Simulation summary

TiS<sub>3</sub>(101)/In<sub>2</sub>O<sub>3</sub>(100) interface, lattice match 2 | r2SCAN+rVV10 with HSE06 band edges | valence offset (film less substrate): 2.14 eV | conduction offset (film less substrate): 0.626 eV
BaMg<sub>2</sub>Bi<sub>2</sub>(10-11)/hexagonal MoTe<sub>2</sub>(0001) interface, lattice match 2 | r2SCAN+rVV10 with HSE06 band edges | valence offset (film less substrate): 1.49 eV | conduction offset (film less substrate): 0.856 eV
TiO<sub>2</sub>(112) [I4<sub>1</sub>/amd]/SiGe(110) interface | r2SCAN+rVV10 with HSE06 band edges | valence offset (film less substrate): -3.29 eV | conduction offset (film less substrate): -0.710 eV
BaSe(100)/RbLuO<sub>2</sub>(10-11) interface, lattice match 2 | r2SCAN+rVV10 with HSE06 band edges | valence offset (film less substrate): 1.35 eV | conduction offset (film less substrate): -1.15 eV
NaBr(100)/AlN(10-10) interface | r2SCAN+rVV10 with HSE06 band edges | valence offset (film less substrate): -1.05 eV | conduction offset (film less substrate): -1.36 eV
AlGaAs<sub>2</sub>(100) [zincblende (110)]/Na<sub>3</sub>AgO<sub>2</sub>(112) interface | r2SCAN+rVV10 with HSE06 band edges | valence offset (film less substrate): 0.258 eV | conduction offset (film less substrate): -0.287 eV
PtGeSe(010)/InP(100) interface | r2SCAN+rVV10 with HSE06 band edges | valence offset (film less substrate): 0.0623 eV | conduction offset (film less substrate): -0.422 eV
Hf<sub>2</sub>N<sub>2</sub>S(0001)/GdVO<sub>4</sub>(100) interface | r2SCAN+rVV10 with HSE06 band edges (remark: 4f levels left out) | valence offset (film less substrate): 2.94 eV | conduction offset (film less substrate): 0.233 eV